Cd5HgSTe5 in P3m1 was studied in GGA-PBE, where its calculated gap between filled and empty levels equals 0.000 eV.